First-principles data

aqueous cleavage of the Si-P bond of SiF3-PH2 (a cluster model of phosphorus-doped silicon) by HF, microsolvated by 3 extra waters, 1 mol/L etchant, associative route
functional: ωB97M-V/C-PCM//B3LYP-D4
remark: this method missed its lab check
overall free-energy barrier ΔG‡ (25 °C, largest climb from the reactants or any earlier minimum): 42.6 kJ mol⁻¹
log10(k_Eyring/s⁻¹) per bond at 25 °C with 1 mol/L etchant: 5.3

ditantalum carbide (Ta₂C) in P3̄m1, No. 164, Rh diffusing by the vacancy mechanism, substitutional on the Ta site, paired with a Ta vacancy, chemical potentials limited by the elemental phases or spontaneous vacancy formation, competing compounds neglected
functional: PBEsol on r²SCAN geometries
remark: the same calculation in r2SCAN missed its lab check; diffusion in real samples may be far faster
diffusion activation energy at the equilibrium vacancy concentration under Ta-rich conditions: 8.36 eV
diffusion activation energy at the equilibrium vacancy concentration under C-rich conditions: 7.36 eV

GaN in the flat-layer P6_3/mmc-type hexagonal structure (planarity imposed), with Sr on 8.33% and Ge on 8.33% of cation sites, fully relaxed, single Ga₄₀Sr₄Ge₄N₄₈ SQS
functional: HSE06 on r²SCAN+rVV10 geometries
remark: not checked against measurements
valence band edge relative to the wurtzite VBM, with levels aligned at the anions: 0.15 eV
CBO with respect to the wurtzite phase (anion-aligned, positive if higher than in wurtzite): -0.13 eV

H-covered Si(001)-2×1 with unrebonded SB steps, reaction SnH4(g) + H* → SnH3* + H2(g) (exchange with a surface group; the molecule's Sn atom gives one of its own H atoms to the leaving group, and takes the surface's) at a surface Si atom at a step's edge, 4.73 nm² cell
functional: r²SCAN+rVV10
r(Sn-Si), bond formed, in the product geometry: 2.59 angstrom
r(Sn-H), bond formed, in the product geometry: 1.71 angstrom